Calculations on an extra Mo atom in amorphous HfAl2O5 (mean over cells' lowest sites) with PBEsol on r²SCAN geometries (remark: not checked against measurements; a learned potential made the glass; this method may prefer other sites) yield a transition level above valence band (+2/0) of 2.66 eV. With r²SCAN+rVV10//rev-vdW-DF2, we obtain for the reaction Ta((CH3)3CNH)(NH)* → Ta((CH3)3CNH2)N* on N-terminated ε-TaN(10-11) (remark: this method puts whole depositions too far uphill) a reaction energy (each species adsorbed separately) of 0.45 eV. Calculations on RuO4 adsorbed on 4H-SiC(0001) slab with every top-layer silicon atom terminated by one OH group (lateral cell area: 0.98 nm²) with rev-vdW-DF2//r²SCAN+rVV10 (remark: not checked against measurements; an electron probably moves on adsorption; on the hexagonally stacked one of this polytype's two terraces) yield a molecular adsorption energy (negative if bound) of -0.27 eV. With DFT-r2SCAN, we obtain for an H atom (neighbours Ga at 1.60 Å (which has 3 O), In at 2.10 Å (4 O); nearest O at 2.83 and 2.84 Å) at an O vacancy holding one H (charge +1; as H on metal; the missing O was bonded to 1 In, 1 Ga and 1 Zn; nearest metals Ga at 1.6 Å, In at 2.1 Å, Zn at 2.4 Å, Zn at 3.2 Å and Zn at 3.3 Å) in amorphous In-Ga-Zn oxide (In:Ga:Zn = 1:1:2) (remark: such values missed their lab check, which had only other elements; a learned potential made the glass) a quadrupole coupling C_Q of ²H of 0.078 MHz and a field-gradient asymmetry η of 0.16.